Computed values

r2SCAN+rVV10 gives the reaction [C2H3O2]* + AlMe2(OiPr) → Me* + [C2H3O2]AlMe(OiPr)* (AlMe2(OiPr) = isopropoxodimethylaluminium) at a full inhibitor layer of acetic acid (bound by AcOH → C2H3O2* + ½ H2; 7.6 per nm²), less one molecule per cell, on bare Ru(0001) (1.57 nm² cell) a QTAIM charge of the reacting Ru atom at the transition state of 0.14 e, a QTAIM charge of the reacting O atom at the transition state of -1.27 e, a QTAIM charge of the reacting Al atom at the transition state of 2.50 e and a QTAIM charge of the reacting C atom at the transition state of -0.65 e.